Computed values

| formula | space group | system | functional | remark | result |
|---|---|---|---|---|---|
| amorphous In-Ga-Zn oxide (In:Ga:Zn = 1:1:2) | - | O atom (bonded to 1 Ga and 3 Zn at 1.86 to 2.00 Å), defect-free, quenched sample 7 | r²SCAN | such values missed their lab check; a learned potential made the glass | quadrupole coupling C_Q of ¹⁷O 1.64 MHz; field-gradient asymmetry η 0.76 |
| diamond-cubic Ge | Fd-3m | interstitial vanadium (V, which isn't a vacancy), at the measured lattice, charge +1, spin 2, about Td symmetry, nucleus: Ge with 4 Ge at 2.43 to 2.51 Å and 1 V at 2.57 Å, 2.57 Å from the atom with the most spin, mean of 4 alike | DD-PBE0 on HSE06 geometries | a mean over unlike nuclei or directions; the isotropic part lacks core polarization | isotropic ⁷³Ge hyperfine coupling a 3.46 MHz; axial ⁷³Ge hyperfine coupling b (A∥ = a + 2b) 0.21 MHz |
| gas-phase oxygen transfer NbHCp2 + N2O → NbH(O)Cp2 + N2 | - | - | PBE0-D3(BJ)//ωB97X-D3(BJ) | the same calculation in ωB97M-V missed its lab check on transition metals' reaction enthalpies | reaction enthalpy at 298 K -370.6 kJ/mol |
| reaction Ru(CH2CHCHCH2)(PhEt)* → Ru(CH2CHCCH2)(PhEt)* + H* on Ru(10-15) precovered with 5.9 CO per nm² | - | 1.69 nm² cell, PhEt: ethylbenzene | optB88-vdW//rev-vdW-DF2 | the same calculation in rev-vdW-DF2 missed its lab check on clean surfaces' barriers; any barrier to entering the layer is left out | energy of the transition state relative to the gas-phase reactant -3.25 eV |
| cubic Mo | Im-3m, #229 | atomic boron adsorbed on the (110) surface, unreconstructed, with the step along [1-11], on the vicinal (5 4 -1) surface with terraces 11.5 Å wide, one B per 8.1 Å of step | GGA-PBEsol | the same calculation in r2SCAN+rVV10 missed its lab check | binding energy to the step (from its best terrace site to its best step site, positive if it gathers at steps) 0.47 eV; change in the step energy per length (on moving the B from the terrace to the step) -58 meV/Å; log10 of the ratio of its best step site's occupancy to its best terrace site's (dilute Boltzmann estimate at 25 °C) 7.9; log10 of the ratio of its best step site's occupancy to its best terrace site's (dilute Boltzmann estimate at 200 °C) 5.0; log10 of the ratio of its best step site's occupancy to its best terrace site's (dilute Boltzmann estimate at 400 °C) 3.5 |
| α-cristobalite SiO2(101) surface with 4.9 single silanols/nm² | - | etch step (*O)3Si(CH3) + Cl(g) → (*O)3Si(CH2•) + HCl(g) (Cl• taking H), 1.63 nm² cell | r²SCAN+rVV10 | this method missed its lab check on barriers; semilocal DFT tends to lower or remove radicals' barriers; without the halogen atom's spin-orbit coupling | transition-state energy (relative to the separated reactants) -0.34 eV |
| dissociation of adsorbed HF into adsorbed F and H on Al-terminated Al3Ti(110) precovered with 15.0 F per nm² | - | 1.4 nm² cell | r²SCAN+rVV10//rev-vdW-DF2 | not checked against measurements; the surface itself rearranges; the layer rearranges into a lower form than its reference; the layer rearranges into a higher form than its reference, and a lower one may exist; an adsorbed state may be short-lived; the layer has a lower arrangement that the search missed; may include a further rebuilding of the surface | reaction energy (each species adsorbed separately) -1.81 eV |
| bare AlN(10-10) | - | C atom (bonded to 2 H, C and Al; one of 2 alike) of intact adsorbed AlEt3, coverage 1.08 per nm² | r²SCAN ΔSCF on r²SCAN+rVV10 geometries | not checked against measurements; partly dissociated, with a bond stretched by over 18%; at best metastable, as a reacted form is lower | core-level C 1s binding-energy shift (relative to C bonded to 2 H, C and Al in gaseous AlEt3) -0.78 eV; initial-state part of the C 1s shift (relative to C bonded to 2 H, C and Al in gaseous AlEt3) 0.42 eV; final-state (screening) part of the C 1s shift (relative to C bonded to 2 H, C and Al in gaseous AlEt3) -1.20 eV |
| F–Si(100)(2×1) with one Si–F bond per dimer atom | - | C atom (in C5H2F6O2; bonded to 3 F and C; C-F 1.34 Å, C-C 1.52 Å) of reacted hexafluoroacetylacetone (enol) (inserted into a surface Si-Si bond), coverage 0.85 per nm² | PBEsol ΔSCF on r²SCAN+rVV10 geometries | its lab check passed, but had no case like this; other products may be lower | core-level C 1s binding energy (from the vacuum level of the adsorbate-free surface, calibrated to one measured line) 297.55 eV |
| O interstitial near the m-ZrO2(001)/a-SiO2 interface | - | 3.6 Å into the monoclinic ZrO2 from interface 1, bonded to 1 O + 3 Zr at charge +2, bonded to 3 Zr at charge -2 | HSE06 | one site in one model; includes a wider rearrangement of the stack; the defect moves or rebonds away from this site; its depth differs with its charge; this method missed its lab check | effective correlation energy U (charge -1) -1.94 eV |
| P-4m2 phase of InAlP2 in which silicon substitutes for 12.5% of the indium atoms (1.4×10²¹ dopants per cm³) | - | ordered alloy, periodic array of neutral dopants, at the undoped r2SCAN lattice, no spin-orbit coupling | LAK on r²SCAN geometries | the same calculation in HSE06 missed its lab check; the Fermi level is uncertain; the sampled k-points may miss some valleys | Fermi level above the valence band edge 2.572 eV |
| the aqueous cleavage of the Si-O bond of Si(OH)2F-OSiH3 (a cluster model of SiO2) by water (helped by H3PO4) | - | 3 further explicit waters, etchant at 1 mol/L, associative path | ωB97M-V/C-PCM//B3LYP-D4 | this method missed its lab check | Gibbs energy of the reactant complex relative to the separated reactants (25 °C) 18.4 kJ/mol |
| monoclinic Al3YN4 | Cm, #8 | substitutional gadolinium impurity at the yttrium site, an ordered alloy, with the pure elements as reservoirs | HSE06 | a hybrid suits this metal reservoir poorly; the guest's 4f shell is frozen; not checked against measurements | formation energy with Fermi level in mid gap 0.53 eV; most stable charge with Fermi level in mid gap 0.00 e; formation energy with Fermi level at valence band top (charge 0) 0.53 eV |
| polar Pca2₁ phase of HfO2 with 6.25 cat.% Al and H on 3.12% of anion sites | - | stress-free, one quasi-random Hf30Al2O62H2 cell, uniform polarization reversal with the polar and spacer layers swapping roles | LDA | not checked against measurements | energy of the reversed state relative to the start, with the dopants left in place 35.9 meV per formula unit; spontaneous polarization (half the charge switched along c) 51.3 μC/cm² |
| reaction CH3NC(CH2)NCH2* → CH3NC(CH2)N* + CH2* on Al/Cu-terminated θ-CuAl2(101) | - | - | harmonic transition-state theory on rev-vdW-DF2 | this method missed its lab check on barriers | log10 of the forward rate constant in s⁻¹ (200 °C) 0.5; log10 of the forward rate constant in s⁻¹ (300 °C) 2.8; log10 of the forward rate constant in s⁻¹ (400 °C) 4.5 |
| Pca2_1 ZrO2 (100) slab in vacuum (6 cation layers) | - | polar axis c, 1×2 cell, bare, doped with 2 Nd for Zr and 1 O vacancy per 51 Å² cell, dopants in the outermost cation layer | r²SCAN on r²SCAN+rVV10 geometries | not checked against measurements; the doped film is only metastable | solution energy (taking up hexagonal Nd2O3 and giving off monoclinic ZrO2) -0.108 eV per Nd; change on doping in the vacuum-level step (face near the dopants minus far face) -1.58 eV |
| gaseous MoOF2 | - | name: difluorooxomolybdenum | binary-encounter-Bethe (BEB) theory on G0W0 levels//ωB97X-D3(BJ) | not checked against measurements | total electron-impact ionization cross section at 10 eV 0.000249 Å²; total electron-impact ionization cross section at 12 eV 0.165 Å²; total electron-impact ionization cross section at 15 eV 0.539 Å²; total electron-impact ionization cross section at 20 eV 2.10 Å²; total electron-impact ionization cross section at 30 eV 4.57 Å²; total electron-impact ionization cross section at 50 eV 7.00 Å² |
| β-Si3N4(0001) termination carrying 6.0 NH2 + 6.0 NH per nm² | - | Si atom (in C6H18N3Si; bonded to 3 N, and to N of the surface) of the adsorbed product of the step N-H* + SiH(NMe2)3 → N-Si(NMe2)3* + H2, coverage 0.67 per nm² | PBEsol ΔSCF on r²SCAN+rVV10 geometries | not checked against measurements; the product may have lower forms | core-level Si 2p3/2 binding-energy shift (relative to Si bonded to H and 3 N in gaseous SiH(NMe2)3) -0.97 eV |
| β-Ga2O3 (C2/m) with Se on 4.17% of the Ga sites (1.6×10²¹ cm⁻³) | - | periodic array of neutral dopants, site beside 4 O, at the undoped r2SCAN lattice, site symmetry m, no spin-orbit coupling | HSE06 on r²SCAN geometries | not checked against measurements; another form is close in energy, and other methods may prefer it | dopant scattering potential for electrons (rms matrix element times cell volume, between states 0.67 Å⁻¹ apart and 1.21 eV from the band edge) 62 eV Å³ |
| near-interface Si dangling bond backed by three C, SiO2 on 4H-SiC(11-20) | - | 0.8 Å into the 4H-SiC from interface 1, total charge 0, reaction: Si-H + H2O → Si-OH + H2 | RPBE | one path at one site in one model; the reactants have a lower arrangement; not checked against measurements | energy of the initial state relative to the neutral passivated site alone and H2O in the gas 0.57 eV |
| individual Nb atom on a free-standing 1H-MoTe2 monolayer in which O occupies one Te site of the upper Te plane | - | where it lands from below | r²SCAN+rVV10 | - | Bader charge of Nb 0.58 e; Hirshfeld moment of Nb 3.45 μB; net spin moment 5 μB; shortest Nb-Te distance 2.73 Å |
| orthorhombic HfO2 | Pca2_1, #29 | lanthanum-vacancy pair (La_Hf–Va_O), charge 0, spin 1/2, on the O site with 3 Hf at a mean 2.10 Å, about C1 symmetry, nucleus: O with 3 Hf at 2.03 to 2.24 Å, 4.01 Å from the atom with the most spin | HSE06 | the electron may be partly the host's own | principal ¹⁷O hyperfine value (smallest in size) -5.45 MHz; principal ¹⁷O hyperfine value (middle in size) -5.65 MHz; principal ¹⁷O hyperfine value (largest in size) -11.4 MHz; core-polarization part of the isotropic ¹⁷O hyperfine coupling 1.23 MHz |
| an As dangling bond (backed by two Ga and one In) with added Cl near the interface of Al2O3 on In0.5Ga0.5As(110) | - | 1.0 Å into the In0.5Ga0.5As from interface 2, the lower (110) face of In0.5Ga0.5As against Al2O3 | HSE06 | one site in one model; shallow levels aren't counted; a lower structure may be missing; the passivant also bonds to other atoms; a nearby site is lower; a lower state of another sort isn't counted | stable charge across the gap of In0.5Ga0.5As 0.00 e |
| the reaction Mo(N(CH3)2)4* → Mo(CH3NCH2)(N(CH3)2)3* + H* on Si-terminated tetragonal MoSi2(112) precovered with 6.1 Cl per nm² | - | 1.65 nm² cell | optB88-vdW//rev-vdW-DF2 | the same calculation in rev-vdW-DF2 missed its lab check on clean surfaces' barriers; the surface itself rearranges; the layer rearranges into a higher form than its reference, and a lower one may exist; the search may have missed a lower arrangement of the layer; may include a further rebuilding of the surface; any barrier to entering the layer is left out | energy of the transition state relative to the gas-phase reactant -0.76 eV |